polar orthorhombic (Pca21) Hf0.5Zr0.5O2 with Al on 6.25% of the cation sites and Ta on 6.25% of the cation sites, (001) film at 0% biaxial strain, one quasi-random Hf14Zr14Al2Ta2O64 cell, single domain, axis 1 the long one and 3 along the polarization as counted from fluorite by r²SCAN (remark: not checked against measurements) → elastic tensor component C44 86 GPa, elastic tensor component C55 68 GPa, elastic tensor component C66 114 GPa
polar Pca2₁ phase of ZrO₂ with 6.25 cat.% Mg and 6.25 cat.% Mo, stress-free, one quasi-random Zr28Mg2Mo2O64 cell, single domain, axis 1 the long one and 3 along the polarization as counted from fluorite by HSE (remark: not checked against measurements) → elastic tensor component C44 76 GPa, elastic tensor component C55 52 GPa, elastic tensor component C66 90 GPa
Sn-doped polar orthorhombic ZrO₂ (Pca2₁) with Sn on 6.25% of cation sites, (001) film at +2% biaxial strain, one quasi-random Zr30Sn2O64 cell, single domain, axis 1 the long one and 3 along the polarization as counted from fluorite by GGA-PBEsol (remark: not checked against measurements) → elastic tensor component C44 76 GPa, elastic tensor component C55 56 GPa, elastic tensor component C66 91 GPa
Al- and H-doped o-Hf₀.₅Zr₀.₅O₂ (Pca2₁), Al on 3.12% of cation sites and H on 1.56% of anion sites, stress-free, one quasi-random Zr16Hf15AlO63H cell, single domain, axis 1 the long one and 3 along the polarization as counted from fluorite by GGA-PBEsol (remark: not checked against measurements) → elastic tensor component C44 85 GPa, elastic tensor component C55 84 GPa, elastic tensor component C66 123 GPa